First-principles data

According to transition-state theory on optB88-vdW//r2SCAN+rVV10, the reaction Hf(NMe2)4 → Hf(NMe2)3* + NMe2* (Hf(NMe2)4 = tetrakis(dimethylamido)hafnium) at a full inhibitor layer of butylphosphonic acid (bound by BuPO3H2 + OH* → PC4H10O3* + H2O; 5.6 per nm²) on Cu2O(100) with 5.6 bridging OH per nm² (a model of copper's native oxide) (1.43 nm² cell, gas at 10 Pa) (remark: not checked against measurements; a surface atom is drawn up, over an unknown barrier; an inhibitor lifts off the surface, over an unknown barrier; from a constrained structure, not a true saddle; includes a rearrangement of the surface; its electronic state is in doubt; with estimated vibrations) has a log10 of the rate constant of the reaction from the adsorbed state in s⁻¹ (250 °C) of -48.0.
According to transition-state theory on optB88-vdW//r2SCAN+rVV10, the reaction RuCpEt(CO)2 → Ru(C5H5)Et(CO)* + CO (RuCpEt(CO)2 = dicarbonyl(cyclopentadienyl)(ethyl)ruthenium) on a-Ta<sub>2</sub>O<sub>5</sub> (4.7 OH/nm²) (1.27 nm² cell, gas at 10 Pa) (remark: r2SCAN+rVV10 missed its lab check on sticking probabilities; one patch of a glass that a learned potential made; the saddle may be that of another motion; the slab has a lower form; with estimated vibrations) has a log10 of the rate constant of the reaction from the adsorbed state in s⁻¹ (250 °C) of -7.6.
At the transition-state theory on optB88-vdW//r2SCAN+rVV10 level, the reaction [C6H5N]H* + MoO2Cl2 → [C6H5N]MoO2Cl* + HCl at a full inhibitor layer of aniline (bound by aniline + OH* → C6H6N* + H2O; 4.5 per nm²), less one molecule per cell, on a-Al<sub>2</sub>O<sub>3</sub> (7.2 OH/nm²) (1.11 nm² cell, gas at 10 Pa) (remark: not checked against measurements; one patch of a glass that a learned potential made; the slab has a lower form; with estimated vibrations) shows a log10 of the rate constant of the reaction from the adsorbed state in s⁻¹ (400 °C) of 7.6.
At the transition-state theory on optB88-vdW//r2SCAN+rVV10 level, the reaction Hf(OtBu)4 → Hf(OtBu)3* + OtBu* (Hf(OtBu)4 = tetrakis(tert-butoxo)hafnium) at a full inhibitor layer of ethanol (bound by EtOH → C2H5O* + ½ H2; 5.7 per nm²) on clean Ru(0001) (1.57 nm² cell, gas at 10 Pa) (remark: not checked against measurements; from a constrained structure, not a true saddle; the inhibitors move aside, over an unknown barrier; with estimated vibrations) shows a log10 of the rate constant of the reaction from the adsorbed state in s⁻¹ (250 °C) of -24.2.